r²SCAN+rVV10 run on a free-standing (-111) film of 5 cation layers cut from monoclinic (P21/c) ZrO2, with 1 NH3 taken up on each face per 44 Å² cell (remark: not checked against measurements) finished: mean bond length in cation layer 1 (counted from the surface, mean of both faces) = 2.141 Å, mean bond length in cation layer 2 (counted from the surface, mean of both faces) = 2.144 Å, mean bond length in cation layer 3 (counted from the surface, mean of both faces) = 2.144 Å
r²SCAN+rVV10 run on a free-standing (001) film of 6 cation layers cut from monoclinic (P21/c) HfO2, with 1 × (O replaced by NH) on each face per 26 Å² cell (remark: not checked against measurements) finished: mean bond length in cation layer 1 (counted from the surface, mean of both faces) = 2.074 Å, mean bond length in cation layer 2 (counted from the surface, mean of both faces) = 2.118 Å, mean bond length in cation layer 3 (counted from the surface, mean of both faces) = 2.122 Å